First-principles data

| compound | system | method | remark | result |
|---|---|---|---|---|
| Si(100)-2×1 fully terminated by H–Si–Si–H dimers | reaction Si-H* + Si3H8 → Si-SiH2(SiH3)* + SiH4 (ligand exchange on a hydrogen-ended surface), in-plane supercell area of 1.18 nm² | HSE06-D3(BJ)//r2SCAN+rVV10 with a CCSD(T) cluster correction | not checked against measurements | pre-reaction adsorption energy (negative = energetically favorable) -0.61 eV; energy of reaction ΔEr (reactants and products both separated) -0.55 eV; pre-desorption reaction energy E_rxn (vs. separated reactants) -0.76 eV; energy of desorption of the volatile reaction product 0.21 eV |
| silanol-terminated SiO₂(101) in the α-cristobalite structure, αOH = 4.9 OH/nm² (single silanols only) | reaction O-Co(iPr-amd)* + H2S → O-Co(SH)* + HiPr-amd (co-reactant's ligand exchange; following O-H* + Co(iPr-amd)2 → O-Co(iPr-amd)* + HiPr-amd; the grafted Co is bonded to one O and one OH of the surface; iPr-amd = N,N'-diisopropylacetamidinato), A = 1.63 nm² per surface cell | RPBE//r2SCAN+rVV10 | not checked against measurements; the reference surface isn't in its lowest form; the reference surface relaxed to a lower form | ΔE_ads before reaction (negative if bound) 0.04 eV; E_rxn (separated products vs. separated reactants) -0.62 eV; energy change from the separated reactants to the separated products, at the energetically preferred site found -0.56 eV; pre-desorption reaction energy, from separated reactants to adsorbed products -0.65 eV; desorption energy of the volatile product 0.03 eV |
| Ge(100)-(2×1), with one OH and one H on each dimer, and every OH on the same side of the row | reaction O-H* + SiH2Cl2 → O-SiH2Cl* + HCl (first ligand exchange), 1.28 nm² cell | rev-vdW-DF2//r2SCAN+rVV10 | not checked against measurements | ΔE_ads before reaction (negative if bound) -0.64 eV; E_rxn (separated products vs. separated reactants) -0.30 eV; energy change from the separated reactants to the separated products, at the energetically preferred site found -0.39 eV; pre-desorption reaction energy, from separated reactants to adsorbed products -0.73 eV; desorption energy of the volatile product 0.42 eV |
| NH₂/NH-terminated β-Si₃N₄(0001) (6.0 NH₂/nm², 6.0 NH/nm²) | etch step (*N)GeF3 + HF(g) → *NH + GeF4(g) (HF breaking the last Ge-N back bond; once the site has reacted with 2 HF; Ge in place of the reacting Si atom; the site also has a dative bond to *NH; the site also has a dative bond to *NH2), simulation cell of 1.50 nm² | r2SCAN+rVV10 | not checked against measurements; the reference surface relaxed to a lower form | energy of adsorption before reaction (negative = favourable) -0.75 eV |